[MACE-MPA-0 (machine-learned potential)] HfZrCo4 (space group F-43m): formation energy from the elements = -0.34 eV per atom
[DFT (r2SCAN)] Zr₃IrCu₂Zn₃ (space group No. 189): formation energy from the elements = -0.38 eV per atom
[DFT (r2SCAN)] Zn₅Cu₄ (space group No. 139): formation energy from the elements = -0.08 eV per atom
[DFT (r2SCAN)] KIrF₆ (potassium hexafluoroiridate(V)) (space group No. 166): formation energy from the elements = -2.13 eV per atom
[hybrid DFT (HSE06)] CuAlBr₄ (cuprous aluminum tetrabromide) (space group No. 82): formation energy from the elements = -1.09 eV per atom
[r²SCAN+rVV10] PdNiSi (space group No. 129): formation energy from the elements = -0.66 eV per atom
[WC] CsRbLiSb (space group No. 11) (remark: doubtful: it includes the strain energy of another functional's geometry): formation energy from the elements = -0.47 eV per atom
[DFT (LDA)] LiTlO₂ (space group No. 156) (remark: doubtful: it includes the strain energy of another functional's geometry): formation energy from the elements = -1.38 eV per atom